Computed values

1. orthorhombic lithium indium diselenide, (010) surface, 12.6-Å-thick slab: HSE06@PBE CBM depth below vacuum 3.91 eV